Formula & Case & Method & Remark & Result \\
\hline
silver at the coincidence-lattice interface of ruthenium (0001) with the nitrogen-terminated (111) face of TiN & substituting on the most compressed Ru site, one solute atom per 1.01 nm², matched at 16:13 surface cells, rotated by 13.9°, TiN strained by 0.3% and 0.3% & r²SCAN & not checked against measurements; an idealized interface, with no sites tried inside the TiN & solute binding energy relative to a substitutional site in bulk Ru, negative if bound -0.67 eV \\
Ag at the (11-22)[1-100] symmetric tilt grain boundary in hcp Ru & one solute atom per 0.95 nm² & PBEsol & the same calculation in r2SCAN missed its lab check & lowest segregation energy, referenced to a substitutional site in bulk Ru (negative values favour segregation) -0.45 eV \\